r2SCAN gives CoAl in Pm3̄m (in uniaxial strain normal to (111), lateral lattice held) (remark: run without spin, though a magnetic state lies lower at the highest stress) an in-plane normal stress along [11̄0] at maximum stress (tension positive) of 15.4 GPa, an in-plane normal stress component orthogonal to [11̄0] at the stress maximum (positive if tensile) of 15.4 GPa, a smallest cobalt–aluminum separation at maximum stress between atoms that were neighbours at zero strain of 2.52 Å, a max. Co-Al interatomic distance at max. stress (zero-strain neighbor list) of 3.10 Å, a min. Co-Co distance at max. stress (neighbors defined at zero strain) of 3.09 Å and a longest Co–Co bond length at peak stress (bonds as defined in the unstrained crystal) of 3.09 Å.